DFT results

crystal, space group, case, theory, result
Hf5ZrSn2Ge, Amm2, +1.2% uniaxial strain along [010], r²SCAN, maximum distance from Zr to its first-shell neighbors 3.312 Å; average strain perpendicular to the loading direction -0.366 %
Sc-Zr-Au-Al compound ScZr₂Au₃Al₃, No. 38, -, r²SCAN, maximum distance from Zr to its first-shell neighbors 3.566 Å
Ge₂ZrF₈, No. 12, -0.5% strain applied along the [010] axis, r2SCAN+rVV10, maximum distance from Zr to its first-shell neighbors 2.035 Å; average strain perpendicular to the loading direction 0.091 %
ordered Hf₀.₂₅Zr₀.₂₅Ti₀.₅NbGe, No. 38, under 16 GPa pressure, r²SCAN, maximum distance from Zr to its first-shell neighbors 2.676 Å; volume strain ε_V -8.382 %
ordered Hf₂.₅Zr₀.₅ZnO, No. 38, under 8 GPa pressure, r²SCAN, maximum distance from Zr to its first-shell neighbors 2.253 Å; volume strain ε_V -4.524 %
barium zirconium titanium oxide Ba₃ZrTi₂O₉, No. 25, under 6 GPa pressure, r²SCAN, maximum distance from Zr to its first-shell neighbors 2.118 Å; volume strain ε_V -3.738 %
zirconium tantalum carbide ZrTa₃C₄, No. 12, +0.8% strain applied along the [100] axis, r²SCAN, maximum distance from Zr to its first-shell neighbors 2.312 Å; average strain perpendicular to the loading direction -0.196 %
hafnium zirconium oxide HfZr₂O, No. 5, under 6 GPa pressure, r²SCAN, maximum distance from Zr to its first-shell neighbors 2.263 Å; volume strain ε_V -3.700 %
HfZr₂PtAu₂Al₃, No. 38, -1.5% equibiaxial strain in (001), r²SCAN, maximum distance from Zr to its first-shell neighbors 3.590 Å; strain along the (001) plane normal 1.406 %
PbZrO3, Pbam, +3% biaxial strain in the (001) plane, HSE06, maximum distance from Zr to its first-shell neighbors 2.387 Å; strain along the (001) plane normal -1.824 %
CuZr, Cm, -4.5% uniaxial strain along [001], r²SCAN, maximum distance from Zr to its first-shell neighbors 3.425 Å; average strain perpendicular to the loading direction 1.945 %
Zr2TaNbGe2, Immm, +2.4% biaxial strain in the (001) plane, r²SCAN, maximum distance from Zr to its first-shell neighbors 2.862 Å; strain along the (001) plane normal -1.280 %